DFT results

compound	symmetry	method	result
monoclinic Cs₂SrSn₂Se₄	C2/m	r2SCAN+rVV10	cell volume per atom 34 Å3/atom
triclinic Au₈ZnAl₂	P1̄	r2SCAN meta-GGA	Al NQCC (absolute value) 3.54 MHz; highest Al NQR frequency 0.986 MHz